Computed values

CuAu-I ordered InGaAs2 (P-4m2), S on As's site next to a vacancy of In, In and Ga in alternate (001) planes (the real alloy is mostly random), charge -2, atom: As with 2 Ga at 2.45 Å and 1 In at 2.61 Å, 2.2 Å from the defect
functional: DFT-r2SCAN
ground-state partial charge on arsenic from Bader analysis: -0.52 e
defect-induced change in the Bader charge on arsenic: 0.17 e

atomic I adsorbed on Rh(111) precovered with 1.9 (EtCp) per nm², 1.57 nm² cell
functional: rev-vdW-DF2
minimum adsorbate–surface I–Rh distance: 2.69 Å

bilayer of α-In2Se3-type Al2Te3 (fourfold side down) on α-In2Se3-type Al2Te3 (fourfold side up) in AcBbA BaAcB stacking, sites lettered from the bottom, anions in capitals
functional: DFT (LDA)
remark: not checked against measurements
valence band maximum with respect to the top-surface vacuum level: -5.696 eV
conduction band minimum relative to the top vacuum level: -5.046 eV

polar Pca2₁ HfO2 with cation-site fractions of 6.25% Mg and 12.5% Ta, stress-free, one quasi-random Hf26Ta4Mg2O64 cell
functional: HSE06 on r2SCAN+rVV10 geometries
remark: not checked against measurements
theoretical energy gap (counting any defect levels): 5.03 eV

gas-phase dissociative electron attachment e⁻ + Co(EtCp)(OH) → Co(EtCp) + OH⁻
functional: ωB97M-V//ωB97X-D3(BJ)
remark: not checked against measurements
thermodynamic energy threshold E_thr at 0 K: 2.53 eV

amorphous indium gallium zinc oxide with an atomic ratio of In:Ga:Zn = 10:1:1, O atom (neighbours Ga at 2.03 Å (which has 5 O), In at 2.11 Å (6 O), In at 2.16 Å (6 O)), defect-free, quenched sample 6, rearranged to a lower form, 1 eV broadening, energy scale calibrated to ZnO's measured peak
functional: LAK with a full core hole on r2SCAN geometries
remark: such values missed their lab check; a learned potential made the glass
O K-edge XANES peak energy (peak 5 of 5): 546.2 eV

Sn(NMe2)4 adsorbed on bare θ-TaN(0001), ending in Ta, coverage 1.12 per nm², reacted: split into SnC6H16N3 (on Ta), C2H5N (on Ta) and 3 × H (on Ta), 1 Sn-N and 3 C-H bonds opened
functional: rev-vdW-DF2
remark: the same calculation in r2SCAN+rVV10 missed its lab check; the surface is metastable, as it has a lower form; other products may be lower
reactive adsorption energy relative to the gas-phase molecule (negative = exothermic): -7.68 eV

the intermediate in the aqueous cleavage of the Ge-Ge bond of GeH(GeH3)(OH)-GeH3 (a cluster model of germanium) by water (helped by H3PO4), 3 further explicit waters, etchant at 1 mol/L, direct path with no adduct; at this point: with the bond broken and a new group on the center
functional: B3LYP-D4/C-PCM
Ge–Ge(leaving group) distance: 7.982 Å

(2×1)-reconstructed Si0.5Ge0.5(100) with each dimer atom capped by a single Cl, O atom (bonded to 2 Si of the surface) of adsorbed atomic O, coverage 0.82 per nm²
functional: r2SCAN on r2SCAN+rVV10 geometries
remark: one random arrangement of the alloy; a bond of the surface opens
initial-state Bader charge of O (no core hole): -1.64 e
final-state Bader charge of O, including the core-hole charge: -0.97 e
extra electrons in the adsorbate's Bader volumes with the core hole relative to the ground state (overestimate of charge transfer): 0.34

near-interface Ga vacancy in a pseudomorphic Al0.25Ga0.75N/GaN(0001) heterostructure, 3.6 Å into the GaN from interface 1, the Ga face, (0001), of GaN against Al0.25Ga0.75N, at a site bonded to 4 N, Fermi level at the VBM of GaN, against α-Ga
functional: DFT-r2SCAN
remark: one site in one model; a broken-symmetry spin state; not checked against measurements
formation energy (q = +1): 7.39 eV

amorphous indium gallium zinc oxide with an atomic ratio of In:Ga:Zn = 1:4:1, O atom (bonded to 1 In and 2 Ga at 1.85 to 2.20 Å), defect-free, quenched sample 3
functional: r2SCAN with semicore states
remark: such values missed their lab check; a learned potential made the glass
C_Q (e²qQ/h) of ¹⁷O: 5.56 MHz

chlorinated α-Al2O3(0001) surface: 5.1 terminal Cl per nm², 5.1 bridging OH per nm², reaction O-H* + SiCl4 → O-SiCl3* + HCl (first ligand exchange), 1.37 nm² cell
functional: r2SCAN+rVV10
remark: this method missed its lab check on barriers
energy barrier relative to the adsorbed reactants: 3.09 eV
energy of the transition state with respect to the infinitely separated reactants: 2.84 eV
activation barrier for the reverse reaction, starting from the adsorbed products: 1.10 eV
effective barrier with desorption included (largest climb from any state to a later one along the reaction path): 3.09 eV